FeOF in Pnma by r2SCAN+U → largest local moment 3.86 μ_B, saturation magnetisation μ_0M_s 0.00 T, energy gain of the FM state over the most stable alternative spin configuration -215.9 meV per magnetic atom; vs measured: FeOF (P42/mnm): ordered moment 4.8 μB (for Fe, 4.2 K)
TiMnTe2 in Pbcn by HSE06+D3 → largest local moment 4.42 μ_B, saturation magnetisation μ_0M_s 0.00 T
Gd2SnO5 in C2/m by r2SCAN+rVV10 → largest local moment 6.87 μ_B, saturation magnetisation μ_0M_s 0.00 T, energy gain of the FM state over the most stable alternative spin configuration -3 meV per magnetic atom
IrCoMn6 in I4/mmm by r2SCAN → largest local moment 3.78 μ_B, saturation magnetisation μ_0M_s 0.87 T, absolute value of the spin polarization at E_F 49 %, energy gain of the FM state over the most stable alternative spin configuration -238 meV per magnetic atom
CoKO2 in I-42d by r2SCAN → largest local moment 2.54 μ_B, saturation magnetisation μ_0M_s 0.00 T, energy gain of the FM state over the most stable alternative spin configuration -311 meV per magnetic atom
KFeTe2 in I-42d by r2SCAN+rVV10 → largest local moment 3.43 μ_B, saturation magnetisation μ_0M_s 0.00 T, energy gain of the FM state over the most stable alternative spin configuration -301 meV per magnetic atom
La2NiInO6 in Pmc21 by r2SCAN+U (remark: the magnetic order is undecided) → largest local moment 1.25 μ_B, saturation magnetisation μ_0M_s 0.09 T, absolute value of the spin polarization at E_F 100 %, energy gain of the FM state over the most stable alternative spin configuration 0.0 meV per magnetic atom
CuNiFeKrS4 in P-3 by r2SCAN+rVV10 → largest local moment 3.44 μ_B, saturation magnetisation μ_0M_s 0.16 T, absolute value of the spin polarization at E_F 26 %, energy gain of the FM state over the most stable alternative spin configuration 5 meV per magnetic atom
CrSn3P4 in P2/c by r2SCAN+rVV10 → largest local moment 2.81 μ_B, saturation magnetisation μ_0M_s 0.00 T, absolute value of the spin polarization at E_F 0.00 %, energy gain of the FM state over the most stable alternative spin configuration -39.1 meV per magnetic atom
GeRuSiO6 in P21/c by r2SCAN → largest local moment 1.06 μ_B, saturation magnetisation μ_0M_s 0.00 T, energy gain of the FM state over the most stable alternative spin configuration -9 meV per magnetic atom
CrAsO4 in I41md by r2SCAN+U → largest local moment 2.36 μ_B, energy gain of the FM state over the most stable alternative spin configuration -13.4 meV per magnetic atom
Al3Cu5Cs4F24 in C2/m by r2SCAN+U (remark: the magnetic order is undecided) → largest local moment 1.21 μ_B, saturation magnetisation μ_0M_s 0.04 T, energy gain of the FM state over the most stable alternative spin configuration -10.3 meV per magnetic atom
HfNiBi2O6 in P21/c by HSE06+D3 → largest local moment 1.69 μ_B, saturation magnetisation μ_0M_s 0.00 T, energy gain of the FM state over the most stable alternative spin configuration -43 meV per magnetic atom
AlGaCo in Cmcm by r2SCAN → largest local moment 0.56 μ_B, saturation magnetisation μ_0M_s 0.00 T, absolute value of the spin polarization at E_F 0.00 %
RuSF2 in P21 by r2SCAN+rVV10 → largest local moment 1.07 μ_B, saturation magnetisation μ_0M_s 0.00 T, energy gain of the FM state over the most stable alternative spin configuration -17 meV per magnetic atom
Mn4N3 in I4/mmm by r2SCAN → largest local moment 3.33 μ_B, saturation magnetisation μ_0M_s 0.13 T, absolute value of the spin polarization at E_F 47 %, energy gain of the FM state over the most stable alternative spin configuration -198 meV per magnetic atom